Relaxed structures from a DFT study of these cases:
- N on O's site with added H near the interface of amorphous Al2O3 on amorphous InGa3Zn2O8
- N on O's site near the interface of amorphous Al2O3 on amorphous InGa3Zn2O8

They can include metastable forms and reference structures, such as a clean host or a free molecule. Learned potentials proposed many of the starting structures, and made any amorphous part.

A periodic cell (Al52Ga30HIn10NO157Zn20, charge +4, net moment 2 μB), relaxed in r2SCAN:
271
Lattice="11 0 0 0 11 0 0 0 25.3497" pbc="T T T"
Ga 8.275 3.927 0.237
O 7.822 9.377 0.203
O 0.271 9.901 0.332
In 2.473 3.85 0.391
O 5.486 7.076 0.36
Zn 7.432 0.311 0.69
Zn 3.587 0.732 0.769
Ga 5.499 5.212 0.931
Ga 3.374 7.239 0.948
Ga 9.537 9.143 0.923
O 8.799 5.556 1.04
O 3.634 5.396 1.145
O 5.798 3.25 1.206
In 10.875 6.209 1.218
O 1.487 7.721 1.178
O 8.969 2.928 1.629
Zn 10.913 2.924 1.73
O 0.311 1.048 1.764
O 2.939 2.343 1.77
Zn 1.444 9.623 1.942
O 3.151 10.414 2.087
O 8.919 10.589 2.121
O 6.208 0.437 2.226
O 9.781 7.822 2.308
O 0.612 4.574 2.396
O 3.905 7.835 2.632
Ga 6.015 2.183 2.658
O 5.96 5.614 2.747
Zn 8.165 6.48 2.693
O 7.122 8.121 2.968
Ga 10.222 0.437 3.124
Zn 8.673 3.819 3.271
Ga 5.529 7.377 3.326
In 7.208 10.1 3.489
Ga 2.73 2.113 3.553
O 0.304 9.885 3.603
Ga 3.766 10.255 3.756
O 4.598 2.623 3.908
O 7.261 2.594 3.944
Zn 4.71 4.67 3.853
O 0.905 6.86 3.906
Ga 10.591 8.124 3.937
Ga 1.177 4.979 4.11
Zn 2.777 7.269 4.162
O 10.023 1.907 4.257
O 8.67 5.407 4.268
O 2.726 0.614 4.638
O 1.677 3.137 4.615
O 5.375 9.991 4.567
O 3.079 5.351 4.657
O 8.58 10.789 4.921
O 2.904 9.017 4.985
O 5.091 7.382 5.141
Ga 8.329 1.659 5.177
Zn 1.325 10.173 5.206
Ga 5.461 2.621 5.596
O 5.868 4.41 5.618
O 10.096 8.245 5.673
Zn 10.797 2.976 5.827
O 0.494 4.897 5.897
Ga 4.505 8.947 6.032
O 6.657 1.355 6.147
In 7.848 5.114 6.213
Zn 4.783 5.973 6.346
O 8.825 3.023 6.417
In 2.417 4.098 6.537
Zn 10.815 6.582 6.661
In 9.016 9.672 6.686
O 4.021 2.49 6.846
Zn 2.577 0.956 6.856
O 1.225 10.522 7.043
O 4.377 10.636 7.034
O 6.994 9.37 7.211
Ga 6.188 0 7.293
O 1.155 2.516 7.347
O 9.168 6.069 7.455
O 6.327 6.25 7.54
O 1.303 7.361 7.628
O 3.634 5.265 7.737
O 4.107 8.26 7.812
O 9.071 0.418 7.91
Ga 1.035 9.06 8.122
In 8.144 2.27 8.388
O 10.168 9.139 8.546
Ga 4.553 2.082 8.626
O 6.198 1.244 8.733
Zn 2.861 6.82 8.711
In 6.168 8.001 8.732
O 7.244 4.123 8.76
Ga 5.627 5.04 8.831
Ga 3.848 9.951 8.804
O 3.256 0.861 9.038
Ga 0.466 2.717 9.048
Zn 8.982 5.102 9.085
O 9.764 3.288 9.347
O 4.68 3.584 9.637
O 2.132 9.519 9.63
Ga 9.771 10.87 9.593
O 5.438 9.763 9.707
O 1.595 4.014 9.877
O 4.975 6.466 9.868
Ga 9.508 8.019 9.916
O 0.2 1.097 10.019
O 7.733 7.703 10.033
Zn 1.995 0.449 10.439
O 8.347 0.88 10.433
O 9.928 6.3 10.36
Zn 6.461 0.196 10.538
O 1.978 6.994 10.557
Ga 3.246 3.999 10.667
O 9.955 9.499 11.011
In 0.638 5.491 11.137
Ga 2.006 8.668 11.522
O 3.083 2.303 11.592
Zn 7.778 6.553 11.632
Ga 4.494 6.787 11.618
In 9.531 2.044 11.663
H 9.123 4.543 11.949
O 10.523 3.776 12.03
O 3.647 5.137 12.03
O 3.766 8.424 12.035
O 8.155 4.698 12.131
O 5.522 0.586 12.153
O 2.145 10.639 12.172
O 6.059 6.912 12.555
N 3.661 2.326 12.727
O 0.679 8.325 12.928
Ga 9.924 9.166 12.857
Zn 4.553 9.977 12.943
O 10.414 0.622 12.974
O 8.549 7.879 13.002
O 0.809 5.556 13.222
Ga 1.244 0.826 13.262
Ga 6.208 1.725 13.384
O 8.143 2.01 13.513
O 6.096 3.549 13.611
Zn 4.271 4.176 13.609
O 1.198 2.612 13.732
Ga 6.852 8.083 13.741
Al 0.125 4.013 13.753
Al 7.852 4.019 13.777
O 6.365 9.836 13.948
Al 0.843 7.016 14.155
O 9.527 4.065 14.598
O 9.706 9.872 14.571
Ga 9.406 0.786 14.673
O 3.504 9.126 14.699
O 7.498 5.503 14.81
O 1.971 0.647 14.996
O 5.512 1.27 15.132
O 4.262 5.611 15.082
O 2.204 6.746 15.207
O 10.442 7.097 15.218
Al 3.885 7.476 15.294
O 5.827 7.476 15.279
O 3.281 3.26 15.465
Al 2.304 10.051 15.533
Al 6.379 10.743 15.458
Al 1.505 2.375 15.556
Al 8.924 6.245 15.635
O 0.88 4.162 15.676
Al 5.939 5.636 15.702
O 10.549 1.823 15.824
Al 2.561 4.995 15.777
O 8.005 0.276 15.932
Al 10.035 8.746 15.902
O 8.391 7.962 16.131
O 0.777 9.345 16.13
Al 4.793 2.587 16.179
Al 9.866 3.461 16.351
O 5.878 3.965 16.506
O 5.772 9.632 16.651
Al 6.749 8.072 16.813
O 8.217 2.753 16.983
O 9.075 5.064 16.972
O 3.95 7.69 17.129
O 2.963 10.342 17.218
O 6.705 6.206 17.294
Al 7.399 4.279 17.407
Al 8.033 1.095 17.519
O 1.671 2.275 17.508
O 2.619 5.195 17.552
Al 4.363 9.333 17.639
O 4.381 1.804 17.7
Al 1.063 9.465 17.88
Al 2.792 0.991 18.142
O 10.561 3.388 18.139
O 10.287 9.002 18.244
Al 1.262 4.258 18.33
Al 2.903 6.81 18.265
O 6.641 0.494 18.401
O 9.514 0.705 18.423
Al 0.058 1.671 18.427
O 1.538 7.895 18.433
O 6.946 8.396 18.549
O 1.068 0.084 18.591
O 0.231 5.679 18.603
Al 9.576 4.964 18.965
Al 7.341 6.688 18.997
O 7.66 4.577 19.13
Al 10.802 7.344 19.076
O 9.077 6.74 19.155
Al 5.272 1.382 19.271
O 4.661 9.433 19.343
Al 9.549 10.206 19.401
Al 6.462 9.831 19.609
O 3.468 0.826 19.774
O 3.644 6.631 19.848
O 1.99 4.125 20.029
O 0.616 1.833 20.152
O 6.099 2.698 20.208
O 6.125 6.229 20.173
O 8.088 10.134 20.291
Al 1.086 0.105 20.517
Al 6.294 4.472 20.538
O 2.143 9.678 20.592
O 5.721 0.26 20.685
O 9.93 4.615 20.69
O 0.22 7.41 20.789
Al 3.871 10.282 20.802
O 10.543 10.294 20.81
Al 3.041 5.331 20.852
Al 5.079 7.401 21.018
Al 1.377 2.94 21.242
O 6.33 8.697 21.244
O 4.475 4.434 21.398
Al 6.711 1.571 21.583
Al 0.158 5.737 21.613
Al 1.774 8.123 21.556
O 3.704 8.375 21.827
O 1.949 6.21 21.927
Al 7.688 9.593 21.937
O 8.373 2.283 21.968
O 7.29 4.767 22.044
Al 8.953 4.117 22.104
O 1.06 0.412 22.3
O 2.741 2.373 22.26
O 0.557 3.948 22.408
Al 10.681 10.19 22.634
O 3.95 10.9 22.576
Al 4.218 3.229 22.651
O 9.168 9.036 22.743
O 7.122 0.084 22.826
O 5.186 6.633 22.794
O 5.685 2.282 22.884
O 9.877 5.906 22.863
Al 2.525 0.787 23.105
O 0.888 8.833 23.055
Al 6.621 5.769 23.344
Al 9.329 7.426 23.537
Al 4.263 8.012 23.473
Al 8.745 1.678 23.607
Al 5.443 10.889 23.563
O 9.329 3.551 23.927
O 7.615 7.125 23.924
O 10.059 0.521 23.954
Al 0.086 3.983 24.077
O 5.499 9.168 24.054
O 4.093 3.457 24.404
O 2.934 7.98 24.602
O 6.606 4.589 24.723
O 2.163 0.534 24.775
Al 5.75 2.593 24.784
Al 1.087 8.399 24.796
O 7.558 1.958 24.909
O 5.184 0.851 25.02
O 0.925 5.195 25.014
O 10.306 7.721 24.987
Al 6.657 8.198 25.006
O 0.618 2.63 25.098
Al 0.453 0.764 25.297

A periodic cell (Al52Ga30HIn10NO157Zn20, charge +5, net moment 1 μB), relaxed in r2SCAN:
271
Lattice="11 0 0 0 11 0 0 0 25.3497" pbc="T T T"
Ga 8.264 3.899 0.232
O 7.793 9.373 0.23
O 0.261 9.896 0.334
In 2.484 3.853 0.379
O 5.488 7.075 0.41
Zn 7.358 0.309 0.688
Zn 3.588 0.713 0.766
Ga 9.524 9.153 0.911
Ga 5.498 5.214 0.975
O 8.778 5.531 1.044
Ga 3.377 7.242 1
O 5.797 3.255 1.217
O 3.628 5.392 1.174
In 10.851 6.206 1.192
O 1.48 7.715 1.203
O 8.98 2.9 1.619
Zn 10.927 2.93 1.698
O 0.313 1.047 1.772
O 2.944 2.333 1.756
Zn 1.423 9.626 1.944
O 3.152 10.376 2.075
O 8.9 10.59 2.129
O 6.186 0.458 2.273
O 9.758 7.82 2.284
O 0.576 4.591 2.397
Ga 5.992 2.213 2.685
Zn 8.139 6.472 2.67
O 3.891 7.799 2.723
O 5.931 5.604 2.812
Ga 10.195 0.461 3.116
O 7.113 8.081 3.083
Zn 8.698 3.796 3.25
Ga 2.721 2.12 3.535
Ga 5.514 7.356 3.458
In 7.203 10.085 3.48
O 0.275 9.893 3.604
Ga 3.767 10.205 3.741
O 4.569 2.668 3.927
Zn 4.662 4.713 3.931
Ga 10.543 8.14 3.913
O 7.228 2.656 3.975
O 0.857 6.868 3.984
Ga 1.108 4.973 4.113
O 8.692 5.394 4.238
Zn 2.728 7.262 4.247
O 9.968 1.921 4.274
O 2.759 0.612 4.614
O 1.636 3.125 4.585
O 5.366 9.894 4.559
O 3.022 5.344 4.765
O 8.536 10.808 4.93
O 2.896 9.024 5.03
Ga 8.266 1.666 5.186
Zn 1.325 10.199 5.173
O 5.049 7.285 5.288
Ga 5.427 2.638 5.61
O 9.932 8.226 5.614
O 5.823 4.429 5.713
Zn 10.759 2.94 5.833
O 0.41 4.867 5.89
O 6.58 1.323 6.108
In 7.861 5.113 6.14
Ga 4.516 8.933 6.052
O 8.75 3.022 6.459
In 2.345 4.104 6.519
Zn 10.744 6.607 6.549
Zn 4.753 5.905 6.608
In 8.939 9.67 6.667
Zn 2.614 0.973 6.76
O 3.982 2.535 6.867
O 1.157 10.647 6.99
O 4.346 10.64 7.054
O 6.919 9.361 7.209
Ga 6.166 0.027 7.331
O 1.17 2.492 7.316
O 9.151 6.044 7.435
O 1.209 7.548 7.406
O 6.376 6.134 7.674
O 8.981 0.391 7.931
O 3.322 5.319 7.936
O 4.136 8.253 7.858
Ga 0.937 9.198 8.047
In 8.203 2.28 8.453
O 10.106 9.153 8.541
Zn 2.649 7.076 8.555
O 6.187 1.308 8.735
Ga 4.525 2.144 8.652
In 6.172 8.002 8.748
Ga 3.857 9.988 8.827
Ga 0.584 2.698 9.045
O 3.296 0.875 9.121
Ga 6.037 5.016 9.121
Zn 9.216 5.09 9.069
O 7.522 4.079 9.248
O 9.9 3.261 9.321
O 4.768 3.677 9.58
O 2.101 9.509 9.565
Ga 9.719 10.86 9.605
O 5.462 9.791 9.716
O 1.669 4.025 9.868
Ga 3.363 4.823 9.944
O 4.99 6.372 9.909
Ga 9.519 8.005 9.931
O 0.185 1.065 9.999
O 7.743 7.63 10.028
Zn 1.941 0.398 10.405
O 10.035 6.32 10.372
O 8.324 0.901 10.461
O 1.99 6.973 10.46
Zn 6.397 0.284 10.564
O 9.944 9.496 11.014
In 0.707 5.418 11.174
O 3.111 2.392 11.482
Ga 1.989 8.652 11.488
Ga 4.525 6.872 11.642
In 9.558 2.043 11.659
Zn 7.826 6.561 11.68
O 3.6 5.235 11.828
H 9.167 4.556 11.967
O 3.77 8.498 11.95
O 10.558 3.751 12.051
O 5.407 0.712 12.175
O 8.209 4.728 12.166
O 2.146 10.641 12.151
N 3.508 2.344 12.561
O 6.076 6.93 12.576
O 0.694 8.305 12.903
Ga 9.942 9.185 12.873
O 10.404 0.589 12.97
O 8.549 7.918 13.006
Zn 4.503 10.024 12.972
O 0.828 5.545 13.237
Ga 1.226 0.777 13.282
Zn 4.429 4.39 13.328
Ga 6.256 1.727 13.426
O 8.158 2.006 13.525
O 6.115 3.559 13.557
O 1.27 2.583 13.69
Al 0.166 3.99 13.785
Al 7.886 4.021 13.784
Ga 6.864 8.123 13.761
O 6.348 9.88 13.923
Al 0.853 7.009 14.166
O 9.548 4.041 14.6
O 9.741 9.86 14.603
Ga 9.415 0.765 14.693
O 3.516 9.113 14.664
O 7.515 5.498 14.805
O 1.986 0.619 14.991
O 4.293 5.59 14.994
O 5.523 1.277 15.136
O 2.232 6.727 15.191
O 10.454 7.092 15.23
Al 3.901 7.465 15.284
O 5.837 7.475 15.271
O 3.277 3.224 15.473
Al 2.33 10.029 15.539
Al 6.375 10.744 15.47
Al 1.552 2.359 15.555
O 0.904 4.138 15.627
Al 8.933 6.244 15.647
Al 2.599 4.957 15.735
Al 5.953 5.625 15.688
O 10.569 1.814 15.795
O 8.006 0.265 15.932
Al 10.054 8.736 15.952
O 8.392 7.958 16.123
O 0.815 9.314 16.124
Al 4.787 2.592 16.177
Al 9.866 3.438 16.35
O 5.886 3.962 16.486
O 5.774 9.615 16.643
Al 6.757 8.058 16.819
O 8.219 2.736 16.979
O 9.079 5.046 16.967
O 3.957 7.674 17.116
O 2.987 10.327 17.216
O 6.709 6.197 17.284
Al 7.402 4.267 17.405
Al 8.036 1.081 17.526
O 1.679 2.256 17.503
O 2.63 5.176 17.517
O 4.394 1.798 17.699
Al 4.378 9.311 17.651
Al 1.088 9.45 17.876
Al 2.808 0.981 18.143
O 10.573 3.369 18.122
O 10.29 8.987 18.191
Al 1.28 4.24 18.319
Al 2.909 6.785 18.252
O 6.643 0.475 18.398
O 9.525 0.686 18.411
Al 0.07 1.654 18.428
O 1.546 7.877 18.428
O 1.081 0.066 18.585
O 0.244 5.659 18.59
O 6.95 8.381 18.552
Al 9.585 4.95 18.959
Al 7.348 6.669 19
O 7.661 4.574 19.125
O 9.088 6.73 19.136
Al 10.816 7.323 19.064
Al 5.28 1.371 19.273
O 4.669 9.413 19.352
Al 9.556 10.183 19.387
Al 6.468 9.814 19.619
O 3.481 0.812 19.772
O 3.648 6.613 19.837
O 2 4.107 20.018
O 0.621 1.815 20.149
O 6.107 2.687 20.208
O 6.13 6.22 20.179
O 8.098 10.116 20.287
Al 1.091 0.085 20.513
Al 6.292 4.461 20.544
O 2.153 9.663 20.587
O 5.731 0.247 20.687
O 9.93 4.605 20.684
Al 3.045 5.317 20.846
O 0.223 7.398 20.778
Al 3.878 10.271 20.805
O 10.554 10.261 20.794
Al 5.084 7.389 21.029
Al 1.379 2.928 21.235
O 6.336 8.687 21.25
O 4.477 4.422 21.399
Al 6.714 1.561 21.586
Al 0.159 5.727 21.609
Al 1.778 8.108 21.553
O 3.703 8.355 21.833
O 1.95 6.195 21.92
Al 7.695 9.585 21.938
O 8.374 2.271 21.968
O 7.291 4.755 22.049
Al 8.955 4.104 22.102
O 1.059 0.392 22.295
O 2.739 2.356 22.256
O 0.557 3.936 22.401
Al 4.215 3.212 22.647
Al 10.686 10.17 22.628
O 3.953 10.889 22.579
O 9.172 9.024 22.745
O 7.13 0.072 22.833
O 5.186 6.623 22.808
O 5.682 2.264 22.887
O 9.877 5.894 22.858
Al 2.522 0.771 23.102
O 0.896 8.816 23.058
Al 6.621 5.754 23.352
Al 9.325 7.412 23.535
Al 4.253 7.998 23.485
Al 8.743 1.662 23.608
Al 5.446 10.877 23.566
O 9.331 3.539 23.927
O 7.613 7.113 23.936
O 10.061 0.509 23.953
Al 0.087 3.97 24.069
O 5.491 9.155 24.061
O 4.089 3.439 24.401
O 2.938 7.967 24.634
O 6.594 4.579 24.732
O 2.162 0.517 24.775
Al 5.748 2.598 24.786
Al 1.093 8.387 24.803
O 7.555 1.961 24.911
O 5.208 0.835 25.038
O 0.922 5.183 25.013
O 10.304 7.715 24.982
Al 6.646 8.184 25.012
O 0.624 2.62 25.094
Al 0.451 0.755 25.293

A periodic cell (Al52Ga30HIn10NO157Zn20, charge +3, net moment 1 μB), relaxed in r2SCAN:
271
Lattice="11 0 0 0 11 0 0 0 25.3497" pbc="T T T"
Ga 8.274 3.92 0.229
O 7.821 9.375 0.207
O 0.282 9.903 0.321
In 2.471 3.847 0.374
O 5.489 7.075 0.366
Zn 7.427 0.311 0.675
Zn 3.596 0.739 0.77
Ga 5.498 5.21 0.93
Ga 9.541 9.144 0.918
O 8.797 5.55 1.033
Ga 3.375 7.237 0.952
O 3.632 5.392 1.135
O 5.791 3.25 1.197
In 10.873 6.208 1.223
O 1.487 7.719 1.182
O 8.969 2.923 1.621
Zn 10.914 2.924 1.715
O 0.315 1.049 1.755
O 2.939 2.349 1.765
Zn 1.451 9.633 1.93
O 3.169 10.398 2.068
O 8.927 10.591 2.111
O 6.214 0.437 2.219
O 9.78 7.824 2.307
O 0.599 4.571 2.397
Ga 6.019 2.185 2.648
O 3.908 7.826 2.636
O 5.963 5.612 2.744
Zn 8.166 6.471 2.688
O 7.128 8.114 2.959
Ga 10.228 0.438 3.118
Zn 8.688 3.808 3.271
Ga 5.535 7.376 3.33
Ga 2.738 2.114 3.55
In 7.22 10.095 3.474
O 0.315 9.886 3.592
Ga 3.775 10.241 3.743
O 4.606 2.624 3.896
O 7.266 2.591 3.933
Zn 4.718 4.672 3.86
O 0.906 6.856 3.9
Ga 10.6 8.126 3.928
Ga 1.177 4.97 4.106
O 10.023 1.91 4.249
Zn 2.779 7.259 4.166
O 8.675 5.401 4.259
O 5.387 9.958 4.538
O 2.74 0.604 4.613
O 1.676 3.13 4.607
O 3.074 5.344 4.636
O 8.593 10.782 4.905
O 2.916 9.008 4.981
O 5.104 7.363 5.145
Ga 8.33 1.651 5.169
Zn 1.343 10.175 5.195
Ga 5.471 2.615 5.584
O 5.88 4.406 5.613
O 10.102 8.243 5.66
Zn 10.794 2.971 5.835
O 0.491 4.892 5.89
Ga 4.521 8.934 6.027
O 6.657 1.332 6.119
In 7.857 5.115 6.208
O 8.816 3.024 6.4
Zn 4.795 5.964 6.367
In 2.416 4.094 6.535
Zn 10.831 6.587 6.654
In 9.027 9.665 6.677
O 4.03 2.489 6.818
Zn 2.566 0.956 6.883
O 1.216 10.517 7.027
O 4.405 10.619 7.008
O 7.012 9.357 7.214
O 1.166 2.502 7.329
Ga 6.209 10.989 7.293
O 9.174 6.091 7.437
O 6.339 6.241 7.554
O 1.309 7.372 7.623
O 3.608 5.281 7.713
O 4.124 8.252 7.811
O 9.081 0.419 7.881
Ga 1.058 9.069 8.133
In 8.168 2.273 8.391
O 10.182 9.145 8.546
Ga 4.569 2.078 8.596
O 6.221 1.248 8.718
Zn 2.867 6.817 8.714
O 7.288 4.13 8.784
In 6.166 7.999 8.752
Ga 3.855 9.957 8.788
Ga 5.679 5.04 8.868
O 3.261 0.857 8.966
Ga 0.503 2.72 9.047
Zn 9.032 5.107 9.062
O 9.803 3.3 9.252
O 4.698 3.587 9.588
O 2.158 9.539 9.617
Ga 9.798 10.87 9.556
O 5.446 9.782 9.697
O 1.614 4.071 9.797
O 4.995 6.451 9.889
Ga 9.518 8.028 9.918
O 0.224 1.086 10.007
O 7.747 7.7 10.03
O 8.371 0.867 10.418
O 9.951 6.309 10.352
Zn 6.453 0.22 10.549
Zn 2.065 0.491 10.496
O 1.999 7.031 10.545
Ga 3.254 3.921 10.65
O 9.958 9.514 11.012
In 0.69 5.519 11.093
O 2.961 2.22 11.367
Zn 7.791 6.544 11.63
Ga 2.053 8.687 11.554
In 9.617 1.917 11.688
Ga 4.496 6.7 11.659
O 10.524 3.732 11.901
H 9.08 4.482 11.864
O 3.626 5.056 12.026
O 5.487 0.64 12.14
O 8.149 4.686 12.13
O 3.789 8.339 12.103
O 2.255 10.562 12.201
O 6.084 6.877 12.545
N 3.178 2.151 12.729
Ga 9.945 9.109 12.834
O 0.681 8.294 12.919
Zn 4.446 10.027 12.931
O 8.533 7.877 12.995
O 10.678 0.758 13.057
O 0.719 5.564 13.201
Ga 1.589 1.056 13.29
Ga 6.247 1.701 13.39
O 8.19 1.986 13.499
Zn 4.087 3.827 13.542
O 6.061 3.519 13.593
Al 10.988 4.027 13.585
Ga 6.813 8.106 13.704
Al 7.824 4.011 13.771
O 6.334 9.861 13.919
O 1.125 2.818 13.975
Al 0.826 7.003 14.158
O 9.699 9.896 14.495
O 9.538 4.068 14.605
Ga 9.523 0.811 14.676
O 3.452 9.145 14.727
O 7.488 5.488 14.805
O 2.002 0.732 15.096
O 5.536 1.273 15.144
O 4.236 5.627 15.079
O 2.169 6.736 15.222
O 10.411 7.117 15.199
Al 3.861 7.481 15.286
O 5.818 7.487 15.252
Al 6.415 10.746 15.445
O 3.272 3.268 15.515
Al 8.896 6.264 15.64
Al 2.262 10.096 15.552
Al 1.446 2.424 15.71
Al 5.906 5.625 15.662
Al 2.616 5.017 15.842
Al 10.004 8.776 15.843
O 8.051 0.269 15.924
O 10.552 1.835 15.925
O 8.374 7.991 16.121
O 0.719 9.398 16.143
Al 4.792 2.577 16.198
O 0.906 4.196 16.166
Al 9.88 3.487 16.4
O 5.863 3.966 16.502
O 5.776 9.65 16.636
Al 6.722 8.071 16.798
O 8.201 2.76 16.972
O 9.058 5.077 16.967
O 3.962 7.722 17.123
O 2.927 10.34 17.247
O 6.695 6.211 17.268
Al 7.385 4.287 17.392
Al 8.046 1.098 17.51
O 1.656 2.253 17.611
O 2.727 5.246 17.609
Al 4.361 9.365 17.622
O 4.372 1.778 17.711
Al 1.036 9.473 17.898
Al 1.225 4.301 18.142
Al 2.777 0.975 18.185
O 10.485 3.381 18.221
Al 2.934 6.857 18.284
O 10.28 9 18.296
O 6.65 0.495 18.399
O 1.54 7.907 18.434
O 9.5 0.708 18.458
Al 0.036 1.689 18.498
O 6.927 8.392 18.539
O 1.044 0.075 18.645
O 0.207 5.698 18.572
Al 9.575 4.955 18.978
Al 7.33 6.685 18.983
O 7.638 4.58 19.12
Al 10.787 7.344 19.076
O 9.06 6.734 19.171
Al 5.274 1.373 19.273
O 4.657 9.456 19.332
Al 9.549 10.209 19.425
Al 6.46 9.829 19.601
O 3.469 0.823 19.805
O 3.653 6.679 19.877
O 1.956 4.156 19.983
O 0.587 1.817 20.22
O 6.094 2.696 20.208
O 6.122 6.232 20.175
O 8.08 10.118 20.297
Al 6.287 4.474 20.522
Al 1.07 0.094 20.555
O 2.135 9.67 20.611
O 5.732 0.258 20.689
O 9.915 4.628 20.709
Al 3.024 5.332 20.807
O 0.214 7.402 20.791
Al 3.864 10.271 20.811
O 10.523 10.293 20.849
Al 5.071 7.396 21.024
Al 1.385 2.982 21.204
O 6.319 8.695 21.251
O 4.461 4.439 21.374
Al 6.706 1.572 21.577
Al 0.163 5.734 21.612
Al 1.772 8.11 21.557
O 3.71 8.392 21.841
O 1.959 6.213 21.92
Al 7.681 9.588 21.94
O 8.367 2.278 21.963
O 7.281 4.763 22.041
Al 8.939 4.105 22.1
O 2.731 2.376 22.242
O 1.064 0.367 22.344
O 0.576 3.966 22.405
Al 4.208 3.234 22.629
O 3.954 10.91 22.583
Al 10.675 10.17 22.657
O 7.127 0.085 22.835
O 5.181 6.631 22.803
O 9.154 9.029 22.762
O 5.681 2.292 22.876
O 9.901 5.902 22.891
Al 2.529 0.801 23.105
O 0.873 8.798 23.063
Al 6.617 5.766 23.34
Al 9.332 7.419 23.546
Al 4.265 8.014 23.478
Al 8.738 1.669 23.6
Al 5.445 10.888 23.564
O 9.326 3.548 23.916
O 7.615 7.115 23.928
O 10.048 0.517 23.968
Al 0.079 4.008 24.062
O 5.502 9.169 24.061
O 4.086 3.457 24.387
O 2.938 7.983 24.61
O 6.602 4.586 24.718
O 2.173 0.564 24.782
Al 5.746 2.601 24.77
Al 1.088 8.387 24.8
O 7.556 1.966 24.904
O 5.192 0.856 25.019
O 0.927 5.205 25.018
O 10.298 7.723 25.002
Al 6.66 8.193 25.006
O 0.608 2.645 25.087
Al 0.455 0.773 25.286
